{"compound": "Bi2MoO5", "space_group": "C2/m", "method": "r2SCAN+rVV10", "calculated band gap Eg [eV]": 0.0}
{"compound": "Ag2PtMoTe6", "space_group": "#2", "method": "r2SCAN+rVV10", "average volume per atom [A^3/atom]": 27}
{"compound": "Cu2MoO6", "space_group": "#2", "method": "DFT-r2SCAN", "magnetization M [μB/atom]": 0.0}
{"compound": "Sn", "space_group": "P6/mmm", "system": "no spin", "method": "r2SCAN+rVV10", "enthalpy of formation [eV per atom]": 0.1, "measured": "Sn (grey, Fd-3m): formation enthalpy -2.09 kJ/mol, or -0.0217 eV/atom (298 K, relative to white Sn)"}
{"compound": "Mn2Ni5Ga", "space_group": "I4/mmm", "method": "DFT-r2SCAN", "enthalpy of formation [eV per atom]": -0.3}
{"compound": "Ba2Mg(NH2)6", "space_group": "R-3", "system": "(01-12) surface", "method": "DFT-r2SCAN", "specific surface energy [J/m^2]": 0.2}
{"compound": "FeMoO4", "space_group": "P-1", "method": "r2SCAN+U", "bulk modulus B0 [GPa]": 213}
{"compound": "Fe7CoB16", "space_group": "Pm", "system": "double counting: fixed, bands: r2scan, kelvin: 600", "method": "r2SCAN+DMFT at 600 K with a fixed double counting, paramagnetic", "charge gap of the paramagnetic DMFT solution [eV]": 0.0, "DMFT mass renormalization": 1.25, "Sommerfeld coefficient γ per formula unit from DMFT [mJ/(mol K²)]": 20.5, "largest long-lived local moment along one axis in paramagnetic DMFT [μ_B]": 0.22, "max. local √⟨m_z²⟩ (DMFT) [μ_B]": 1.65}
{"compound": "Nb4V3Mn11", "space_group": "#164", "method": "DFT-r2SCAN", "remark": "the magnetic order is undecided", "magnetization M [μB/atom]": 0.2}
{"compound": "Co2Pd2GaAs", "space_group": "#38", "method": "DFT-r2SCAN", "modulus of rigidity (G) [GPa]": 41, "Young's modulus of elasticity [GPa]": 113}
{"compound": "Mn2WN3", "space_group": "#8", "method": "DFT-r2SCAN", "bulk modulus B0 [GPa]": 125}
{"compound": "LiMn2In", "space_group": "Fm-3m", "method": "DFT-r2SCAN", "magnetization M [μB/atom]": 0.0}
{"compound": "NiGe6", "space_group": "P-3m1", "method": "DFT-r2SCAN", "calculated density [g/cm3]": 5.95, "decomposition energy ΔEd (compound minus competing phases) [meV per atom]": 37, "cohesive energy per atom [eV per atom]": 4.03, "density of states at the Fermi level [per eV per atom]": 0.16}
{"compound": "CaCu2Co2AuGe2O12", "space_group": "Pnnn", "method": "DFT-r2SCAN", "maximum magnetic moment on an individual atom [μ_B]": 0.60, "μ0M [T]": 0.06, "energy of the lowest non-ferromagnetic order relative to the ferromagnetic state [meV per magnetic atom]": 27}
{"compound": "Cu2HfO3", "space_group": "P-1", "method": "DFT-r2SCAN", "calculated density [g/cm3]": 8.13, "decomposition energy ΔEd (compound minus competing phases) [meV per atom]": 105}
{"compound": "RbSiNH4F14", "space_group": "#82", "method": "DFT-HSE06", "calculated Eg (direct) [eV]": 6.54}
{"compound": "Co2Al2S5", "space_group": "#160", "method": "r2SCAN+rVV10", "average volume per atom [A^3/atom]": 18}
{"compound": "NbSbSe4", "space_group": "#13", "method": "r2SCAN+rVV10", "calculated density [g/cm3]": 5.72, "decomposition energy ΔEd (compound minus competing phases) [meV per atom]": 43, "cohesive energy per atom [eV per atom]": 3.99}
{"compound": "BeBr2", "space_group": "#26", "method": "rev-vdW-DF2", "calculated Eg (direct) [eV]": 4.43}
{"compound": "NdPd3H4", "space_group": "P-421m", "method": "HSE06+D3", "remark": "4f moments left out", "magnetization M [μB/atom]": 0.0}
{"compound": "GeS2", "space_group": "#22", "method": "DFT-r2SCAN", "magnetization M [μB/atom]": 0.0}
{"compound": "BiTiOsO6", "space_group": "Pna21", "method": "DFT-HSE06", "average volume per atom [A^3/atom]": 12}
{"compound": "Lu2In3P5", "space_group": "R3m", "method": "r2SCAN+rVV10", "enthalpy of formation [eV per atom]": -0.8}
{"compound": "CuBS2", "space_group": "C222", "method": "DFT-r2SCAN", "enthalpy of formation [eV per atom]": -0.4}
{"compound": "Cu3InO6", "space_group": "Cmmm", "method": "r2SCAN+U", "stabilization energy of the most stable spin configuration found, collinear or not, relative to the trial's own configuration [meV per magnetic atom]": 0.0, "stabilisation energy of non-collinear magnetic order at fixed crystal structure [meV per magnetic atom]": 0.0, "energy gain of noncollinear order over the lowest collinear state [meV per magnetic atom]": 0.0, "E(lowest coplanar or collinear) − E(noncoplanar) [meV per magnetic atom]": 0.0, "ΔE = E(FM) − E(lowest order, noncollinear included) [meV per magnetic atom]": 26, "net magnetization after relaxing the spin orientations [T]": 0.00}
{"compound": "ordered Ta0.5Nb0.5Te2", "space_group": "#11", "system": "no spin", "method": "r2SCAN+rVV10", "average volume per atom [A^3/atom]": 27}
{"compound": "Mn3Cu4Si", "space_group": "P-6m2", "system": "(11-20) surface", "method": "DFT-r2SCAN", "workfunction [eV]": 3.9}
{"compound": "Rb2SrBeH6", "space_group": "P21", "method": "DFT-r2SCAN", "average volume per atom [A^3/atom]": 16}
{"compound": "Be3Zn3P4", "space_group": "#25", "method": "AFQMC on cohesion (with the RPA's size correction)", "AFQMC cohesive energy [eV per atom]": 3.13, "proportion of the cohesion energy arising from correlation effects [%]": 45}
{"compound": "Ru2VO6", "space_group": "#14", "method": "r2SCAN+U", "remark": "the magnetic order is undecided", "maximum magnetic moment on an individual atom [μ_B]": 0.88, "μ0M [T]": 0.06, "absolute value of the spin polarization at EF [%]": 13, "energy of the lowest non-ferromagnetic order relative to the ferromagnetic state [meV per magnetic atom]": -18}
{"compound": "Ru2As", "space_group": "#62", "method": "r2SCAN+rVV10", "enthalpy of formation [eV per atom]": -0.1}
{"compound": "Fe3ScO6", "space_group": "#8", "method": "r2SCAN+U", "enthalpy of formation [eV per atom]": -2.2}